Simulation summary

Crystal & System & Functional & Remark & Segregation energy from the film's middle (negative if favorable) [eV per Al] \\
\hline
Pca2_1 HfO$_2$ (111) slab in vacuum (6 cation layers) & polar axis c, 1×2 cell, with 2 × (OH⁻ added on the positive face and H⁺ added on the negative face), doped with 2 Al for Hf and 1 O vacancy per 90 Å² cell, dopants in the outermost cation layer at the polarization's negative face & r2SCAN+rVV10 & this method missed its lab check; includes a lasting rearrangement of the host & -1.167 \\
free-standing (101) slab of tetragonal (P42/nmc) ZrO$_2$ with 6 cation layers & indexed on a 3.6 × 3.6 × 5.2 Å cell, with 2 H2O taken up on each face, doped with 1 Al for Zr and 1 interstitial H per 45 Å² cell, dopants in the second cation layer & r2SCAN+rVV10 & this method missed its lab check; the doped film is only metastable with the dopants in the middle & -0.610 \\
a free-standing (101) film of 6 cation layers cut from anatase (I41/amd) TiO2 & 2×1 cell, bare, doped with 1 Al for Ti and 1 F for O per 39 Å² cell, dopants in the second cation layer & one-shot HSE06 on r2SCAN+rVV10 orbitals and geometries & the same calculation in r2SCAN+rVV10 missed its lab check & -0.047 \\